According to r²SCAN, Pt2HfMg [Fm-3m] has a magnetic moment per atom of 0.00 μB per atom.
At the r²SCAN level, PbSrO2 [P2_1/c] shows a magnetic moment per atom of 0.00 μB per atom.